DFT results

[HSE06] polar orthorhombic (Pca21) Hf0.75Zr0.25O2 with Ca on 6.25% of the cation sites and compensating vacancies on 3.12% of the O sites, stress-free, one quasi-random Hf23Zr7Ca2O62 cell (remark: not checked against measurements): a-axis length = 5.260 angstrom, b-axis lattice parameter = 5.045 angstrom, c lattice parameter = 5.106 angstrom
[PBEsol] polar Pca2₁ HfO2 with cation-site fractions of 6.25% Ca and 12.5% Ta, zero pressure, one Hf26Ta4Ca2O64 SQS (remark: not checked against measurements): a-axis length = 5.234 angstrom, b-axis lattice parameter = 5.016 angstrom, c lattice parameter = 5.051 angstrom